Computed values

Q: What does HSE06 hybrid DFT give for monoclinic LaReO2N2 [C2/c, no. 15]?
A: The calculated VBM–CBM gap is 2.84 eV.

Q: What does GGA-PBE give for HgAl2Te4 [I-4]?
A: The theoretical density is 5.39 g/cm³, the formation energy ΔE_cp relative to the most competing phases is -11 meV per atom and the E_coh is 2.77 eV/atom.
As measured, it has a density of 5.81 g/cm³ (defect chalcopyrite, structure assignment marked uncertain).

Q: What does HSE06 hybrid DFT give for triclinic BeAl2TiO6 [P-1, no. 2]?
A: The calculated VBM–CBM gap is 4.61 eV.

Q: What does r2SCAN meta-GGA give for TaSi2PN6 [P-1]?
A: The total magnetic moment per atom is 0.00 Bohr magnetons per atom.